crystal	space group	functional	result	observed
Cd4BeSe5	I-4	HSE	high-frequency dielectric constant 6.07; refractive index 2.46; Δn 0.007; reflectivity below the band gap 0.179; electronic dipole polarizability 38.4 Å³ per formula unit	-
Dy(H2PO2)3	C2/m	HSE	high-frequency dielectric constant 2.50; refractive index 1.58; Δn 0.049; reflectivity below the band gap 0.051; electronic dipole polarizability 15.8 Å³ per formula unit	-
SrCa4O5	C2/m	r²SCAN	high-frequency dielectric constant 3.53; ionic part of the relative permittivity 11.9; refractive index 1.88; Δn 0.000; reflectivity below the band gap 0.093; electronic dipole polarizability 15.8 Å³ per formula unit	-
VO2	P-1	r2SCAN+U and HSE06	high-frequency dielectric constant 5.68; ionic part of the relative permittivity 24.9; refractive index 2.38; Δn 0.335; reflectivity below the band gap 0.167; electronic dipole polarizability 4.87 Å³ per formula unit	VO2 (P21/c): electronic permittivity 9.7, refractive index 2.51 (at 630 nm)
Zn2NBr	Pna21	r²SCAN	high-frequency dielectric constant 4.84; ionic part of the relative permittivity 15.9; refractive index 2.20; Δn 0.059; reflectivity below the band gap 0.141; electronic dipole polarizability 9.68 Å³ per formula unit	-
PbAs2O4	P21/c	r²SCAN	high-frequency dielectric constant 4.03; ionic part of the relative permittivity 5.84; refractive index 2.01; Δn 0.081; reflectivity below the band gap 0.112; electronic dipole polarizability 14.6 Å³ per formula unit	-
TcBr3	Pmmn	HSE	high-frequency dielectric constant 5.24; refractive index 2.29; Δn 0.726; reflectivity below the band gap 0.154; electronic dipole polarizability 15.3 Å³ per formula unit	-
Y2Ag3BiS6	C2/m	HSE	high-frequency dielectric constant 8.28; refractive index 2.88; Δn 0.244; reflectivity below the band gap 0.235; electronic dipole polarizability 44.1 Å³ per formula unit	-